DFT results

Q: What does r²SCAN+rVV10 give for the ligand transfer F* + SiHCl(CH3)2 → H* + SiFCl(CH3)2, which hands H to a top Zr atom (originally bonded to 5 F and 3 O) on ZrO2(-111) (monoclinic, fluorinated surface, 18.0 F/nm²) (in-plane supercell area: 1.33 nm2) (remark: the product has a lower form; the starting site has a lower form; the surface is metastable, as it has a lower form)?
A: The length of the new H-Zr bond in the product is 1.83 Å.